Task: estimate the HSE06 result for neutral V<sub>Nb</sub> (site 2 of 4) in Al<sub>3</sub>RuNb<sub>8</sub>C<sub>4</sub> [Imm2, no. 44] (32-atom supercell, referenced to the pure elements) (remark: doubtful: it includes the strain energy of another functional's geometry).
Answer: formation energy E<sub>f</sub> 4.2 eV

Q: What does r²SCAN give for Pd substituting for Cu in ScAuCuGa [F-43m] (1 in 8)?
A: The electronic DOS in a window of about ±0.4 eV centered on the Fermi energy is 0.365 states/eV per atom.

Q: What does LDA give for Sb<sub>Sn</sub> (site 2 of 2) in PtSn<sub>2</sub>S<sub>3</sub>Se<sub>3</sub> [P3m1, no. 156] (sublattice concentration 1/8) (remark: doubtful: it includes the strain energy of another functional's geometry)?
A: The energy of substitution is 0.8 eV.

Task: estimate the PET-OMAD-S (machine-learned potential) result for Be<sub>2</sub>CdSe<sub>3</sub> [Cc, no. 9].
Answer: Debye temperature (elastic) 312.2 K

Task: estimate the LDA result for Bi<sub>Sn</sub> in SnSbAs<sub>2</sub> [R3m, no. 160] (doped with 25% bismuth).
Answer: electronic DOS in a window of about ±0.4 eV centered on the Fermi energy 0.369 states/eV per atom

When bulk SnPbS2 (Pnma) is measured, the optical gap is 1.05 eV.
Task: estimate the GW (G0W0@r2SCAN) result for a 2D sheet of SnPbS<sub>2</sub> [P2<sub>1</sub>/c, no. 14] (number of layers: 2).
Answer: calculated band gap 2.0 eV

Q: What does HISS give for Co<sub>2</sub>NbMg [Fm-3m, no. 225]?
A: The electronic DOS in a window of about ±0.2 eV centered on the Fermi energy is 0.427 states/eV per atom, the spin polarization near E<sub>F</sub> is 5.67 % and the largest local spin magnetic moment μ<sub>spin</sub> is 1.753 Bohr magnetons.

Q: What does PBEsol give for Bi<sub>Fe</sub> in L12 Fe<sub>3</sub>Ge (doped with 8.33% bismuth)?
A: The electronic DOS in a window of about ±0.4 eV centered on the Fermi energy is 1.120 states/eV per atom, the spin polarization near E<sub>F</sub> is -40.00 %, the total spin moment per cell is 22.48 Bohr magnetons and the largest local spin magnetic moment μ<sub>spin</sub> is 2.300 Bohr magnetons.

Q: What does LDA give for neutral H<sub>i</sub> in IrTi<sub>2</sub>Ge<sub>2</sub> [P4/mnc, no. 128] (supercell of 40 atoms)?
A: The electronic DOS in a window of about ±0.4 eV centered on the Fermi energy is 0.681 states/eV per atom.

Task: estimate the HSE06 result for the (100) surface of RhCuSe4 [P2/m] (14.4 Å film).
Answer: calculated band gap 0.0 eV

Q: What does SevenNet-0+D3(BJ) (machine-learned potential) give for Be<sub>2</sub>MgP<sub>2</sub> (11-20) [P-3m1, no. 164] (10.9 Å slab)?
A: The surface formation energy is 1.3 J/m2.

Q: What does PBEsol+DMFT give for neutral V<sub>O</sub> (site 4 of 5) in NbAlSc<sub>2</sub>O<sub>7</sub> [Cm, no. 8] (supercell of 33 atoms)?
A: The largest screened d-shell local moment in the paramagnetic phase is 0.028 Bohr magnetons and the largest unscreened (instantaneous) d-shell local moment is 1.409 Bohr magnetons.

Q: What does LDA give for Cr<sub>4</sub>N (010) [Fdd2, no. 43] (6.9 Å slab)?
A: The electronic DOS in a window of about ±0.2 eV centered on the Fermi energy is 1.052 states/eV per atom.

Q: What does r²SCAN give for Si<sub>Al</sub> in AlGa<sub>2</sub>PAs<sub>2</sub> [C2, no. 5] (sublattice concentration 1/6) (remark: doubtful)?
A: The energy of substitution is 2.1 eV.

Q: What does SCAN give for Ce2U2B3C5 [Pmm2]?
A: The calculated band gap is 0.0 eV.

Q: What does r2SCAN+SOC give for ZnIrLa (010) [Pnma, no. 62] (8.3 Å slab)?
A: The calculated band gap is 0.0 eV.

Task: estimate the PBEsol result for SnFe<sub>2</sub>PbO<sub>6</sub> (110) [Pmn2<sub>1</sub>, no. 31] (8.9 Å slab) (remark: not the ground state).
Answer: E<sub>vac</sub> − E<sub>F</sub> 4.6 eV

Q: What does HISS give for the (010) surface of NbW4Mo2 [Fmm2] (8.9 Å film) (remark: doubtful: it includes the strain energy of another functional's geometry)?
A: The surface formation energy is 3.7 J/m2.

Q: What does SevenNet-0 (machine-learned potential) give for Co<sub>2</sub>Fe<sub>4</sub>Ti<sub>7</sub> [C2/m, no. 12]?
A: The formation enthalpy is -0.4 eV per atom.

Q: What does rVV10 give for Ni<sub>2</sub>Ir (001) [I4/mmm, no. 139] (5.1 Å slab) (remark: doubtful: it includes the strain energy of another functional's geometry)?
A: The surface formation energy is 2.4 J/m2.

Q: What does PET-OMat-S (machine-learned potential) give for a neutral Ag-on-Cu antisite in Pd3AgCu2 [P4/mmm] (24-atom cell, from the pure elements)?
A: The formation energy E<sub>f</sub> is 0.5 eV.

Q: What does r²SCAN give for Au<sub>2</sub>ThSi<sub>2</sub> (100) [I4/mmm, no. 139] (6.5 Å slab)?
A: The calculated band gap is 0.0 eV.

Task: estimate the HSE06 result for Br substituting for S (next to 2 Cd and 2 Zn) in Mg2CdZn3S6 [Cm] (1 in 12) (remark: doubtful: it includes the strain energy of another functional's geometry).
Answer: energy of substitution 1.9 eV

Q: What does PET-MAD-S 1.6 (machine-learned potential) give for TiNH [P4/nmm, no. 129]?
A: The volume per atom is 10 Å^3/atom.